DFT results

## a 6-atom Rh cluster on α-cristobalite SiO2(101) with 4.9 NH2 per nm², unreacted with the surface
HSE06+D3(BJ)//r²SCAN+rVV10 results
remark: the same calculation in r2SCAN+rVV10 missed its lab check; may include a change of the surface itself; the surface is metastable, as it has a lower form; the flat form isn't level
energy of the heaped or upright form less the flat-lying form: -1.47 eV

## 2-atom Mg cluster on Si(100)-(2×1):H with one H on each dimer atom, adsorption only, no surface reaction
PBEsol results
remark: the same calculation in r2SCAN+rVV10 missed its lab check
energy of the heaped or upright form less the flat-lying form: 0.35 eV